formula  case  functional  remark  change in potential energy ΔU at t = 335.7 fs [eV]  change in potential energy ΔU at t = 376 fs [eV]
H-saturated Si(111) (one H per top Si) after 5.2 nm⁻² of exchange, Cl replacing H  one impact of a neutral 25 eV Ar atom, target at 0 K, bombarded at normal incidence, line of incidence 1.16 Å from Cl (2.0 Å above the surface) and 1.16 Å from Si (0.1 Å deep), depth zero at the highest host atom, negative on the vacuum side  r2SCAN molecular dynamics  one trajectory, not a mean  9.47  9.35